At the r2SCAN+rVV10 level, the reaction Si2H5* + H* → SiH2* + SiH4(g) (elimination from an adsorbed fragment; the group's SiH3 leaves with the other site's H) at two neighbouring atoms of a step's edge (Si-Si2H5 and Si-H) on otherwise H-terminated Si(001)-(2×1) with nonrebonded SB steps (4.73 nm² cell) shows a TS distance between the Si and H atoms that become bonded of 1.65 Å, a R(Si-Si) in the transition-state geometry, bond broken of 2.67 Å, a d(Si–H) at the TS (bond cleaved) of 2.32 Å and a lower bound on the magnitude of the imaginary frequency at the transition state of 652 cm-1.
At the r2SCAN+rVV10 level, the reaction SiH2(NEt2)2 → SiH(NEt2)2* + H* (SiH2(NEt2)2 = bis(diethylamino)silane) on Cu (111), bare (1.48 nm² cell) shows a dTS(Si–H) of the bond cleaved in the reaction of 1.99 Å, a lower bound on ν_imag of the transition state of 587 cm-1 and a zero-point correction to the TS energy referenced to the separated reactants of -0.11 eV.
According to r2SCAN+rVV10, the reaction C3H9Si* + H2 → C3H10Si + H* at a full inhibitor layer of (dimethylamino)trimethylsilane (bound by SiMe3(NMe2) + H* → SiC3H9* + C2H7N; 0.7 per nm²) on methylated amorphous SiO2 (a model of SiOCH), with 2.8 Si-CH3 and 1.4 OH per nm² (1.45 nm² cell) (remark: one patch of a glass that a learned potential made; the slab may have a lower form) has a Si–H separation at the saddle point for the bond that forms of 1.74 Å, a H–O separation at the saddle point for the bond that forms of 1.30 Å, an interatomic H–H distance at the TS for a bond that breaks of 0.92 Å, a dTS(Si–O) of the bond cleaved in the reaction of 2.08 Å, a lower bound on ν_imag of the transition state of 937 cm-1 and a zero-point correction to the TS energy referenced to the separated reactants of 0.11 eV.